DFT results

| Crystal | Symmetry | Functional | Remark | Result |
|---|---|---|---|---|
| PtCoSi | F-43m | PBEsol | without LO-TO splitting | ω_max(Γ) 388 cm⁻¹ |
| tetragonal LuZr4 intermetallic | I4/m, No. 87 | rev-vdW-DF2 | doubtful: it includes the strain energy of another functional's geometry | formation energy per atom 0.05 eV atom⁻¹ |
| SrInZn2Ga | Imm2 | SOGGA11 | - | DOS near EF (about ±0.2 eV) 0.367 states/eV per atom |
| Pb2BeS3 | Immm | HSE06 | doubtful: it includes the strain energy of another functional's geometry | formation energy per atom -0.41 eV atom⁻¹ |